GGA-PBEsol run on hexagonal VSi2 [P6222], boron displaced off-center from the vanadium lattice site (remark: not checked against measurements; only metastable, as the same atoms are lower as a pair) finished: formation energy relative to the most stable B site in the extreme Si-rich limit, where a native defect has zero formation energy = 0.62 eV